First-principles data

Within Meep, on r²SCAN, cubic osmium diselenide (OsSe2) [Pa-3] is found to have a wire-grid extinction ratio (ER) at λ = 193 nm of 25.9 dB and a WGP transmittance at 193 nm of 29 %.
G-type lanthanum pyrosilicate was studied in Meep, on r²SCAN with the gap of HSE06, where its wire-grid extinction ratio (ER) at λ = 193 nm equals -0.1 dB and its WGP transmittance at 193 nm equals 96 %.
Within Meep, on r²SCAN, quadruple perovskite TmCu3Fe4O12 [Im-3] is found to have a wire-grid extinction ratio (ER) at λ = 193 nm of 11.2 dB and a WGP transmittance at 193 nm of 39 %.
tetragonal intermetallic CrNi6Ga [P4/mmm] was studied in Meep, on r²SCAN, where its wire-grid extinction ratio (ER) at λ = 193 nm equals 16.8 dB and its WGP transmittance at 193 nm equals 28 %.
Within Meep, on r²SCAN+rVV10, HgIn2Te2 [P21/m] is found to have a wire-grid extinction ratio (ER) at λ = 193 nm of 10.0 dB and a WGP transmittance at 193 nm of 24 %.
rhombohedral Ho6OsO12 (holmium osmium oxide) [R-3] was studied in Meep, on r²SCAN with the gap of HSE06, where its wire-grid extinction ratio (ER) at λ = 193 nm equals 3.7 dB and its WGP transmittance at 193 nm equals 78 %.
triclinic Cu3ZnV4O14 (copper zinc vanadium oxide) [P1] was studied in Meep, on r²SCAN+U with the gap of HSE06, where its wire-grid extinction ratio (ER) at λ = 193 nm equals 39.6 dB and its WGP transmittance at 193 nm equals 28 %.
stannite-type Cu2CdSnTe4 (gap: HSE06, wavelength: 193, period: 100, width: 30, height: 150) was studied in Meep, on r²SCAN+rVV10 with the gap of HSE06, where its wire-grid extinction ratio (ER) at λ = 193 nm equals 23.5 dB and its WGP transmittance at 193 nm equals 30 %.
tetragonal intermetallic NaIrIn5 [P4/mmm] was studied in Meep, on r²SCAN, where its wire-grid extinction ratio (ER) at λ = 193 nm equals 7.7 dB and its WGP transmittance at 193 nm equals 25 %.
monoclinic Y2RhSi2 (yttrium rhodium silicide) [C2/m] was studied in Meep, on r²SCAN, where its wire-grid extinction ratio (ER) at λ = 193 nm equals 22.8 dB and its WGP transmittance at 193 nm equals 29 %.
Within Meep, on r²SCAN+rVV10, orthorhombic La5Zn2O2 (lanthanum zinc oxide) [Ima2] is found to have a wire-grid extinction ratio (ER) at λ = 193 nm of 11.7 dB and a WGP transmittance at 193 nm of 24 %.
Within Meep, on r²SCAN, monoclinic intermetallic YAgGa [C2/m] is found to have a wire-grid extinction ratio (ER) at λ = 193 nm of 14.6 dB and a WGP transmittance at 193 nm of 28 %.
Within an index that was given by hand, 3R-copper(I) ferrite (gap: HSE06, wavelength: 193, period: 100, width: 30, height: 150) (remark: with an index that was given by hand) is found to have a wire-grid extinction ratio (ER) at λ = 193 nm of 38.8 dB, a WGP transmittance at 193 nm of 28 %, a film refractive index at 193 nm of 2.10 and an imaginary refractive index k of the film at 193 nm of 1.19.
Within Meep, on r²SCAN+rVV10, orthorhombic Cs2Ag2F5 (cesium silver fluoride) [Imma] is found to have a wire-grid extinction ratio (ER) at λ = 193 nm of 5.1 dB and a WGP transmittance at 193 nm of 62 %.
Within Meep, on r²SCAN with the gap of HSE06, Ti3W2O12 [Pbcn] is found to have a wire-grid extinction ratio (ER) at λ = 193 nm of 26.1 dB and a WGP transmittance at 193 nm of 28 %.
Within Meep, on r²SCAN with the gap of HSE06, cubic hafnium oxysulfide (HfOS) [P2_13] is found to have a wire-grid extinction ratio (ER) at λ = 193 nm of 31.9 dB and a WGP transmittance at 193 nm of 23 %.
Within Meep, on r²SCAN+U with the gap of HSE06, monoclinic CaCr3(P2O7)2 [P2_1/c] is found to have a wire-grid extinction ratio (ER) at λ = 193 nm of 1.6 dB and a WGP transmittance at 193 nm of 87 %.
Within Meep, on r²SCAN, monoclinic Pd6S (palladium sulfide) [P2_1/c] (gap: HSE06, wavelength: 193, period: 100, width: 30, height: 150) is found to have a wire-grid extinction ratio (ER) at λ = 193 nm of 11.4 dB and a WGP transmittance at 193 nm of 24 %.
cubic Bi5Se8 (bismuth selenide) [F-43m] was studied in Meep, on r²SCAN, where its wire-grid extinction ratio (ER) at λ = 193 nm equals 8.4 dB and its WGP transmittance at 193 nm equals 24 %.
Sc3SbTe2 [Immm] was studied in Meep, on r²SCAN+rVV10, where its wire-grid extinction ratio (ER) at λ = 193 nm equals 24.9 dB and its WGP transmittance at 193 nm equals 28 %.
Within Meep, on r²SCAN, orthorhombic La7Sn3N2 (lanthanum tin nitride) [Cmmm] is found to have a wire-grid extinction ratio (ER) at λ = 193 nm of 11.2 dB and a WGP transmittance at 193 nm of 26 %.
tetragonal La4Cu2O (lanthanum copper oxide) [I4/mmm] was studied in Meep, on r²SCAN, where its wire-grid extinction ratio (ER) at λ = 193 nm equals 11.7 dB and its WGP transmittance at 193 nm equals 24 %.
tetragonal GaTiTaO6 (gallium titanium tantalum oxide) [P4_2nm] (gap: own, wavelength: 193, period: 100, width: 30, height: 150) was studied in Meep, on r²SCAN, where its wire-grid extinction ratio (ER) at λ = 193 nm equals 31.0 dB and its WGP transmittance at 193 nm equals 30 %.
Within Meep, on r²SCAN, CaPd3O4 [Pm-3n] is found to have a wire-grid extinction ratio (ER) at λ = 193 nm of 25.7 dB and a WGP transmittance at 193 nm of 28 %.